DFT results

## tetragonal Hf3Pd in P4/mmm
SevenNet-l3i5 (machine-learned potential) results
highest Γ-point phonon frequency of the simulation cell: 141.4 cm-1

## rhombohedral SrTeSO6 in R3
r2SCAN+D3(BJ)-ATM results
highest Γ-point phonon frequency of the simulation cell: 1226 cm-1

## SrPbFeNbO6 in F-43m
r²SCAN results
remark: not the ground state
highest Γ-point phonon frequency of the simulation cell: 825.8 cm-1

## Si4SnGe3 in P1
r²SCAN results
highest Γ-point phonon frequency of the simulation cell: 488.1 cm-1
SiGe–SiSn mixing energy (C2/c endmembers as reference): 17.16 meV/atom

## tetragonal ZrPbO4 in I-4m2
PBEsol results
highest Γ-point phonon frequency of the simulation cell: 726.0 cm-1

## Ca6HfSe8 in Fm-3m
PBEsol results
highest Γ-point phonon frequency of the simulation cell: 262.2 cm-1
Poisson's ratio (Voigt–Reuss–Hill average): 0.230
longitudinal sound velocity vl (polycrystalline): 4.409 km s⁻¹
speed of sound (shear waves, polycrystal): 2.612 km s⁻¹
Debye temperature from elastic constants: 289.7 K

## triclinic Cs2Ge2TeSeS4 in P1
r²SCAN results
highest Γ-point phonon frequency of the simulation cell: 484.4 cm-1
CsGeTeS2–CsGeSeS2 mixing energy (P1 endmembers as reference): 2.886 meV/atom

## monoclinic Ta5Ni in P2/m
MACE-MPA-0 (machine-learned potential) results
highest Γ-point phonon frequency of the simulation cell: 144.5 cm-1

## triclinic Ag2ZnSiSeS3 in P1
r²SCAN results
highest Γ-point phonon frequency of the simulation cell: 490.9 cm-1
Ag2ZnSiSe4–Ag2ZnSiS4 mixing energy (I-4 endmembers as reference): 3.249 meV/atom

## LaLuSe2F2 in Amm2
HSE06 results
highest Γ-point phonon frequency of the simulation cell: 426.5 cm-1
LuSeF–LaSeF mixing energy (Cmcm endmembers as reference): 30.09 meV/atom

## CdS in P3221
rev-vdW-DF2 results
highest Γ-point phonon frequency of the simulation cell: 284.9 cm-1

## cubic Cu2Se in Pn-3m
MACE-MPA-0+D3(BJ) (machine-learned potential) results
highest Γ-point phonon frequency of the simulation cell: 360.2 cm-1